First-principles data

When BaPb<sub>2</sub>F<sub>6</sub> in I4/mmm (ion: F, by: vacancy, directions: 1) is calculated with a search for hops corrected in HSE06 (with a learned potential, which alone relaxed some or all structures), the F vacancy migration barrier along the lowest-energy path (HSE06) is 0.14 eV.